First-principles data

formula & symmetry & measured & functional & result \\
\hline
Bi$_2$Pb$_2$AgPd & F222, No. 22 & - & DFT-r2SCAN & density 11.47 g/cm³; energy above competing phases 70 meV/atom; cohesive energy 2.91 eV/atom; states at Fermi level 0.44 per eV per atom \\
ThMo2O8 & I4/m & ThMo2O8 (β (orthorhombic, low-temperature), Pbca): density 5.01 g/cm³ & DFT-r2SCAN & density 4.36 g/cm³; cohesive energy 6.32 eV/atom \\
BaN₃Nd₃O & P4/mmm & - & DFT-r2SCAN & density 7.16 g/cm³; energy above competing phases 84 meV/atom \\
Pd$_2$SrH$_5$ & I4/mmm, No. 139 & - & DFT-r2SCAN & density 6.24 g/cm³; cohesive energy 3.01 eV/atom; states at Fermi level 0.137 per eV per atom \\
Zr$_4$Li$_6$S$_{11}$ & C2/m, No. 12 & - & DFT-r2SCAN & density 3.20 g/cm³; cohesive energy 4.78 eV/atom \\
Lu$_2$CaC$_6$ & I4/mmm, No. 139 & - & DFT-r2SCAN & density 6.34 g/cm³; cohesive energy 6.50 eV/atom; states at Fermi level 0.20 per eV per atom \\
Pt$_2$TeI$_2$ & I$\bar{4}$m2, No. 119 & - & r2SCAN+D4 & density 8.40 g/cm³; energy above competing phases 39 meV/atom \\
LaP₂RhRu & I-4m2 & - & DFT-r2SCAN & density 7.51 g/cm³; energy above competing phases 5 meV/atom; cohesive energy 5.68 eV/atom; states at Fermi level 0.35 per eV per atom \\
GaHgF$_4$ & P2$_1$/c, No. 14 & - & DFT-r2SCAN & density 6.24 g/cm³; energy above competing phases 18 meV/atom; cohesive energy 3.51 eV/atom \\
MoP & I41md & MoP (P-6m2): density 7.34 g/cm³ & DFT-r2SCAN & density 7.29 g/cm³; cohesive energy 5.17 eV/atom; states at Fermi level 0.593 per eV per atom \\
HgZnS$_4$C$_4$N$_4$ & I$\bar{4}$, No. 82 & - & DFT-r2SCAN & density 2.91 g/cm³; energy above competing phases 273 meV/atom; cohesive energy 4.43 eV/atom \\
ordered WSe$_{1.5}$S$_{0.5}$ & P$\bar{6}$m2, No. 187 & - & r2SCAN+D4 & density 8.75 g/cm³; energy above competing phases 9 meV/atom \\
BaC4O4 & I-4m2 & - & DFT-r2SCAN & density 2.90 g/cm³; cohesive energy 6.05 eV/atom \\
Al$_2$SrTe$_4$ & I422, No. 97 & - & DFT-r2SCAN & density 4.57 g/cm³; energy above competing phases 13 meV/atom; cohesive energy 3.58 eV/atom \\
Cd3SCl4 & P3m1 & - & PBE+D3 & density 4.45 g/cm³ \\
Zr2TiN3 & I4/mmm & - & DFT-PBE & density 6.60 g/cm³; energy above competing phases 50 meV/atom; cohesive energy 7.26 eV/atom; states at Fermi level 0.40 per eV per atom \\